Computed values

Compound & Space group & Theory & Remark & Formation energy per atom [eV/atom] \\
\hline
InGaAl4N6 & Cm & revPBE & doubtful: it includes the strain energy of another functional's geometry & -0.8 \\